First-principles data

When InAl3Sb2As2 [#115] is calculated with PBE, the electron band mass is 0.08 m₀.
When rock-salt MgS [#225] (under an applied pressure of 10 GPa) is calculated with PBE, the electron band mass is 0.34 m₀.
We ran revPBE+D3(BJ) on MgHgS2 [P-4m2] and found that its electron band mass is 0.18 m₀.
We ran PBEsol on zinc-blende ZnS [F-43m] (+1.6% biaxial strain in the (001) plane, other dimensions held) and found that its electron band mass is 0.16 m₀. As measured, unstrained ZnS (zincblende, F-43m) has an electron mass of 0.34 m_e (average mass at zone centre).
When ceria (CeO2) [#225] (+1.5% equibiaxial strain in (001)) is calculated with r2SCAN (remark: doubtful), the electron band mass is 3.42 m₀.
We ran WC on wurtzite CdSe [#186] and found that its electron band mass is 0.05 m₀. In the lab, it shows an electron mass of 0.13 m_e (wurtzite, 300 K).
When rhombohedral BaTiO3 (-1.5% uniaxial deformation along [0001]) is calculated with PBEsol (remark: doubtful), the electron band mass is 0.83 m₀. In the lab, unstrained BaTiO3 (phase not stated) shows an electron mass of 10 m_e (smallest effective mass, slightly oxygen-deficient).
We ran WC on ordered Sc0.5In0.5N [#166] and found that its electron band mass is 0.66 m₀.
We ran PBEsol on Li2CN2 [#139] (under an applied pressure of 3 GPa) and found that its electron band mass is 0.71 m₀.
When half-Heusler LuNiSb is calculated with WC (remark: doubtful: the gap is so narrow that the bands may be inverted), the electron band mass is 0.69 m₀.
When zinc-blende BP [F-43m] is calculated with GFN1-xTB (tight binding), the electron band mass is 0.52 m₀. Experimentally, BP (F-43m) has an electron mass of 0.67 m_e (zincblende, 300 K).
We ran PBEsol on MgGeN2 [R-3m] and found that its electron band mass is 0.39 m₀.
We ran LDA on ZrPtGe [#216] and found that its electron band mass is 1.13 m₀.
We ran rSCAN on BeZn3S4 [#215] and found that its electron band mass is 0.25 m₀.
When Sc2InN3 [#139] is calculated with TPSS, the electron band mass is 0.29 m₀.
We ran LAK on YGaN2 [P-4m2] (+1.5% biaxial strain in the (110) plane, other dimensions held) and found that its electron band mass is 0.24 m₀.
When 3C-SiC [#216] (+2.4% strain along the [110] axis, no transverse cell relaxation) is calculated with GFN1-xTB (tight binding), the electron band mass is 0.44 m₀. As measured, unstrained SiC (3C, F-43m) has an electron mass of 0.32 m_e (conductivity).
When InB2N2P [#156] is calculated with LDA, the electron band mass is 0.27 m₀.
When Ca3MgS4 [#221] is calculated with PBE, the electron band mass is 0.25 m₀.
We ran PBE on AlInSb2 [P-4m2] (remark: doubtful: the gap is so narrow that the bands may be inverted) and found that its electron band mass is 0.02 m₀.
When Ga2AlN3 [#156] is calculated with LDA, the electron band mass is 0.22 m₀.
When CuAu-ordered GaAlAs2 [P-4m2] is calculated with r2SCAN, the electron band mass is 0.16 m₀.
When ordered Mg0.5Zn0.5O [#123] is calculated with PBE, the electron band mass is 0.24 m₀.
We ran PBE on ordered Ge0.5Si0.5C [#115] and found that its electron band mass is 0.31 m₀.